Calculated properties

optB88-vdW//r²SCAN+rVV10 gives a full inhibitor layer of 1,2-ethanedithiol (bound by ethanedithiol + OH* → C2H5S2* + H2O) on non-crystalline Al₂O₃ with 7.2 surface OH groups per square nanometer (1.11 nm² cell, 2.7 molecules per nm²) (remark: r2SCAN+rVV10 missed its lab check on layers' densities and losses; one patch of a glass that a learned potential made; the full layer is unfavourable at 200 °C and 100 Pa; the slab has a lower form) a mean reaction energy per molecule of -0.22 eV and a reaction energy of putting back the most weakly held molecule of 0.05 eV.

optB88-vdW//r²SCAN+rVV10 gives a full inhibitor layer of trichloro(propyl)silane (bound by Si(nPr)Cl3 → SiC3H7* + 3 Cl*) on Mo(110) (clean surface) (1.54 nm² cell, 2.0 molecules per nm²) (remark: r2SCAN+rVV10 missed its lab check on layers' densities and losses; the first product reacted further) a mean reaction energy per molecule of -4.99 eV and a reaction energy of putting back the most weakly held molecule of -4.38 eV.

optB88-vdW//r²SCAN+rVV10 gives a full inhibitor layer of pinacolborane (bound by HBpin + H* → BC6H12O2* + H2) on amorphous SiO2 with 4.1 OH per nm² (1.45 nm² cell, 2.8 molecules per nm²) (remark: r2SCAN+rVV10 missed its lab check on layers' densities and losses; one patch of a glass that a learned potential made; sensitive to the site; the slab has a lower form; this layer may not form) a mean reaction energy per molecule of -1.51 eV and a reaction energy of putting back the most weakly held molecule of -1.16 eV.

rev-vdW-DF2//r²SCAN+rVV10 gives a full inhibitor layer of 1,3-dimethylimidazol-2-ylidene (bound by IMe → C5H7N2* + ½ H2) on Cu(111) (clean surface) (1.48 nm² cell, 3.4 molecules per nm²) (remark: r2SCAN+rVV10 missed its lab check on layers' densities and losses) a mean reaction energy per molecule of -0.72 eV and a reaction energy of putting back the most weakly held molecule of -0.32 eV.

RPBE//r²SCAN+rVV10 gives a full inhibitor layer of trimethoxy(propyl)silane (bound by Si(nPr)(OMe)3 → SiC6H15O3* + ½ H2) on Ru(0001) (clean surface) (1.57 nm² cell, 1.9 molecules per nm²) (remark: r2SCAN+rVV10 missed its lab check on layers' densities and losses) a mean reaction energy per molecule of 1.46 eV and a reaction energy of putting back the most weakly held molecule of 2.01 eV.

RPBE//r²SCAN+rVV10 gives a full inhibitor layer of trimethylamine (bound by NMe3 → C3H8N* + ½ H2) on W(110) (clean surface) (1.48 nm² cell, 3.4 molecules per nm²) (remark: r2SCAN+rVV10 missed its lab check on layers' densities and losses; its electronic state is in doubt) a mean reaction energy per molecule of 0.39 eV and a reaction energy of putting back the most weakly held molecule of 1.03 eV.

r²SCAN+rVV10 predicts that a full inhibitor layer of chlorotrimethylsilane (bound by SiMe3Cl + H* → SiC3H9* + HCl) on a-Si₃N₄ surface bearing 4.3 NH₂ groups and 4.3 NH groups per nm² (1.16 nm² cell, 2.6 molecules per nm²) (remark: this method missed its lab check on layers' densities and losses; one patch of a glass that a learned potential made; the full layer is unfavourable at 200 °C and 100 Pa; the slab has a lower form; this layer may not form) has a mean reaction energy per molecule of 0.31 eV and a reaction energy of putting back the most weakly held molecule of 0.61 eV.